Within PBEsol on r²SCAN+rVV10 geometries, a substrate-free Hf₀.₅Zr₀.₅O₂ film 5 cation layers thick, cut parallel to the (101) plane of the tetragonal P42/nmc crystal (indices based on a 3.6 × 3.6 × 5.2 Å unit cell, alternating Hf/Zr layers, 4 extra O (peroxo) per 45 Å² on each side) (remark: not checked against measurements; the bare film is only metastable; it may have no barrier to the lower form; only metastable) is found to have a peroxide formation energy per added O, referenced to the clean slab and O₂ (negative = exothermic) of 0.385 eV.

a substrate-free ZrO₂ film 6 cation layers thick, cut parallel to the (001) plane of the tetragonal P42/nmc crystal (reference cell for hkl: 3.6 × 3.6 × 5.2 Å, adsorbate loading per face: 1 NH₃ per 26 Å²) was studied in r²SCAN on r²SCAN+rVV10 geometries (remark: not checked against measurements; the film left that phase as it relaxed, and what it became depends on the search; the bare film is only metastable), where its ΔE_ads per NH₃ vs. the bare slab (exothermic if negative) equals -1.286 eV.